Simulation summary

* GeSi3C in R-3m: PBEsol (remark: without LO-TO splitting) highest Γ-point phonon frequency 907 cm-1